DFT results

amorphous-phase Ga2O3, Ga atom (neighbours O at 1.79, 1.88 and 1.88 Å; H at 1.62 Å; nearest metal Ga at 3.09 Å; 1.62 Å from the defect) at an O vacancy holding one H (charge +1; as H on metal; the missing O was bonded to 3 Ga; nearest metals Ga at 1.9 Å, Ga at 2.0 Å, Ga at 2.4 Å, Ga at 2.8 Å and Ga at 3.6 Å)
functional: LAK on r2SCAN geometries
remark: such values missed their lab check; a learned potential made the glass; the sign means little, as η is near 1
nuclear quadrupole coupling constant C_Q of ⁷¹Ga: 17.4 MHz
EFG asymmetry parameter η: 0.88

non-crystalline Ga-Zn oxide of metal composition Ga:Zn = 1:1, Ga atom (bonded to 4 O; 3.79 Å from the defect) at an O vacancy holding two H (charge +2; as one H on metal and a hydroxyl; the missing O was bonded to 2 Ga and 1 Zn; nearest metals Ga at 1.9 Å, Ga at 1.9 Å, Ga at 3.5 Å, Zn at 3.8 Å and Ga at 3.8 Å)
functional: LAK on r2SCAN geometries
remark: such values missed their lab check; a learned potential made the glass; includes a lasting rearrangement of the glass
nuclear quadrupole coupling constant C_Q of ⁷¹Ga: -14.5 MHz

non-crystalline Ga-Zn oxide of metal composition Ga:Zn = 2:1, Ga atom (bonded to 4 O at 1.82 to 1.88 Å) (the highest in coupling of 4 such), quenched sample no. 3, free of defects
functional: DFT-r2SCAN
remark: such values missed their lab check; a learned potential made the glass
nuclear quadrupole coupling constant C_Q of ⁷¹Ga: 18.8 MHz
EFG asymmetry parameter η: 0.71

non-crystalline Ga-Zn oxide of metal composition Ga:Zn = 5:1, Ga atom (bonded to 4 O; to 5 O without the defect; 3.86 Å from the defect) at interstitial H (charge -1; as a hydroxyl; nearest metals Ga at 2.4 Å, Ga at 2.5 Å, Ga at 2.8 Å, Ga at 3.0 Å and Ga at 3.2 Å)
functional: HSE06 on r2SCAN geometries
remark: such values missed their lab check; a learned potential made the glass; metals trap two of the electrons; includes a lasting rearrangement of the glass
nuclear quadrupole coupling constant C_Q of ⁷¹Ga: 39.1 MHz

non-crystalline In-Ga oxide of metal composition In:Ga = 1:2, Ga atom (bonded to 5 O at 1.88 to 2.00 Å), quenched sample no. 4, free of defects
functional: DFT-r2SCAN
remark: such values missed their lab check; a learned potential made the glass; the sign means little, as η is near 1
nuclear quadrupole coupling constant C_Q of ⁷¹Ga: -10.6 MHz
EFG asymmetry parameter η: 0.91

amorphous In-Ga-Zn oxide (In:Ga:Zn = 2:3:1), Ga atom (neighbours O at 1.82, 1.83, 1.84 and 1.88 Å; nearest metal Ga at 3.04 Å; 2.37 Å from the defect) at interstitial H (charge +1; as a hydroxyl; nearest metals Ga at 2.4 Å, In at 2.5 Å, Ga at 2.5 Å, Ga at 2.8 Å and Ga at 3.0 Å)
functional: LAK on r2SCAN geometries
remark: such values missed their lab check; a learned potential made the glass; includes a lasting rearrangement of the glass
nuclear quadrupole coupling constant C_Q of ⁷¹Ga: 12.8 MHz
EFG asymmetry parameter η: 0.47

non-crystalline In-Ga oxide of metal composition In:Ga = 1:5, Ga atom (bonded to 5 O; 3.71 Å from the defect) at interstitial H (charge -1; as a hydroxyl; nearest metals Ga at 2.3 Å, Ga at 2.5 Å, Ga at 2.6 Å, Ga at 2.7 Å and Ga at 2.7 Å)
functional: DFT-r2SCAN
remark: such values missed their lab check; a learned potential made the glass; metals trap two of the electrons, and in HSE06 such forms are almost never as stable as charge +1; includes a lasting rearrangement of the glass
nuclear quadrupole coupling constant C_Q of ⁷¹Ga: 9.3 MHz
EFG asymmetry parameter η: 0.17

amorphous In-Ga oxide (In:Ga = 1:1), Ga atom (bonded to 4 O; 2.43 Å from the defect) at interstitial H (charge +1; as a hydroxyl; nearest metals Ga at 2.4 Å, Ga at 2.5 Å, Ga at 2.5 Å, Ga at 2.6 Å and In at 3.2 Å)
functional: HSE06 on r2SCAN geometries
remark: such values missed their lab check; a learned potential made the glass
nuclear quadrupole coupling constant C_Q of ⁷¹Ga: 28.3 MHz

amorphous In-Ga-Zn oxide (In:Ga:Zn = 1:4:1), Ga atom (bonded to 4 O; 3.12 Å from the defect) at an O vacancy (charge +2; the missing O was bonded to 1 In and 3 Ga; nearest metals Ga at 2.1 Å, Ga at 2.2 Å, Ga at 2.3 Å, In at 2.5 Å and Ga at 3.1 Å)
functional: HSE06 on r2SCAN geometries
remark: such values missed their lab check; a learned potential made the glass; includes a lasting rearrangement of the glass
nuclear quadrupole coupling constant C_Q of ⁷¹Ga: 5.8 MHz

non-crystalline In–Ga–Zn oxide with [In]:[Ga]:[Zn] = 1:1:2, Ga atom (neighbours O at 1.83, 1.86 and 1.88 Å; H at 1.61 Å; nearest metal Ga at 3.05 Å; 1.61 Å from the defect) at an O vacancy holding two H (charge 0; as two H on metals; the missing O was bonded to 1 Ga and 2 Zn; nearest metals Ga at 1.9 Å, Zn at 1.9 Å, Zn at 2.1 Å, Zn at 3.1 Å and Ga at 3.3 Å)
functional: LAK on r2SCAN geometries
remark: such values missed their lab check; a learned potential made the glass
nuclear quadrupole coupling constant C_Q of ⁷¹Ga: -18.9 MHz
EFG asymmetry parameter η: 0.53

non-crystalline Ga-Zn oxide of metal composition Ga:Zn = 1:2, Ga atom (bonded to 4 O; to 5 O without the defect; 3.75 Å from the defect) at an O vacancy (charge +2; the missing O was bonded to 1 Ga and 3 Zn; nearest metals Zn at 2.1 Å, Ga at 2.3 Å, Zn at 2.5 Å, Zn at 2.7 Å and Zn at 2.9 Å)
functional: DFT-r2SCAN
remark: such values missed their lab check; a learned potential made the glass; includes a lasting rearrangement of the glass
nuclear quadrupole coupling constant C_Q of ⁷¹Ga: -23.6 MHz
EFG asymmetry parameter η: 0.55

InGaZnO4 (amorphous, quench rate = 3 K/ps), Ga atom (bonded to 4 O; 3.21 Å from the defect) at an O vacancy holding one H (charge +1; as H on metal; the missing O was bonded to 2 In and 2 Zn; nearest metals Zn at 1.9 Å, In at 2.0 Å, Zn at 2.3 Å, In at 2.4 Å and Ga at 3.4 Å)
functional: DFT-r2SCAN
remark: such values missed their lab check; a learned potential made the glass
nuclear quadrupole coupling constant C_Q of ⁷¹Ga: -13.1 MHz
EFG asymmetry parameter η: 0.80

non-crystalline In-Ga oxide of metal composition In:Ga = 2:1, Ga atom (bonded to 5 O; to 4 O without the defect; 2.40 Å from the defect) at interstitial H (charge +1; as a hydroxyl; nearest metals Ga at 2.4 Å, In at 2.6 Å, Ga at 2.8 Å, Ga at 2.9 Å and In at 3.0 Å)
functional: DFT-r2SCAN
remark: such values missed their lab check; a learned potential made the glass; the sign means little, as η is near 1
nuclear quadrupole coupling constant C_Q of ⁷¹Ga: -23.1 MHz
EFG asymmetry parameter η: 0.94

amorphous In-Ga-Zn oxide (In:Ga:Zn = 1:2:1), Ga atom (bonded to 4 O; 3.92 Å from the defect) at interstitial H (charge +1; as a hydroxyl; nearest metals Ga at 2.3 Å, Ga at 2.4 Å, In at 2.8 Å, Ga at 2.9 Å and In at 3.0 Å)
functional: LAK on r2SCAN geometries
remark: such values missed their lab check; a learned potential made the glass; includes a lasting rearrangement of the glass
nuclear quadrupole coupling constant C_Q of ⁷¹Ga: -12.7 MHz

amorphous In-Ga-Zn oxide (In:Ga:Zn = 3:2:1), Ga atom (neighbours O at 1.81, 1.85 and 1.93 Å; H at 1.66 Å; nearest metal In at 3.16 Å; 1.66 Å from the defect) at an O vacancy holding one H (charge +1; as H on metal; the missing O was bonded to 2 In, 1 Ga and 1 Zn; nearest metals Ga at 1.9 Å, Zn at 2.1 Å, In at 2.3 Å, In at 2.7 Å and In at 3.2 Å)
functional: HSE06 on r2SCAN geometries
remark: such values missed their lab check; a learned potential made the glass
nuclear quadrupole coupling constant C_Q of ⁷¹Ga: -18.1 MHz
EFG asymmetry parameter η: 0.71